DFT (LDA) run on WMo3 in Immm, (010) surface, 4.4 Å film finished: work function Φ = 4.71 eV
DFT (PBEsol) run on (010)-oriented orthorhombic HfPdSi surface in Pnma, 5.8 Å film finished: surface energy = 2.52 J/m^2
hybrid DFT (HSE06) run on (11-20)-oriented trigonal ordered Na0.5Li2.5P surface in P3m1, 8.6 Å film finished: calculated band gap = 1.67 eV
PET-MAD-S 1.6 (machine-learned potential) run on monoclinic ordered Sc0.6Al0.4N in C2/m finished: volume = 10.2 Å³ per atom
DFT (PBEsol) run on (110)-oriented 3C-aluminum nitride surface, 4.6 Å film finished: surface energy = 2.53 J/m^2
optB86b-vdW run on orthorhombic IrPtGeSi in Pmc21 (remark: doubtful: it includes the strain energy of another functional's geometry) finished: formation enthalpy = -0.53 eV/atom
DFT (LDA) run on rhombohedral Ge2RhVTe6 in R3, sheet, 2 layers finished: work function Φ = 4.96 eV
DFT (PBE) run on (110)-oriented cubic sodium sulfide surface, 7.0 Å film finished: E_vac − E_CBM = 2.48 eV
DFT (LDA) run on 2H-tantalum disulfide, sheet, 1 layer finished: cleaving energy = 0.32 J/m^2
PW91 run on rutile SnO2 in P42/mnm, (100) surface, 9.5 Å film finished: E_vac − E_CBM = 6.45 eV; vs experiment: SnO2 (P42/mnm): electron affinity = 4.3 eV
hybrid DFT (HSE06) run on rhombohedral ordered SnS1.75Se0.25 in R3m finished: calculated max. energy gap near EF = 1.757 eV, calculated HOMO-LUMO gap = 1.757 eV
HSE06@PBE run on NaI, (110) film, about 11 Å thick, with Li for the outermost Na finished: calculated band gap = 4.13 eV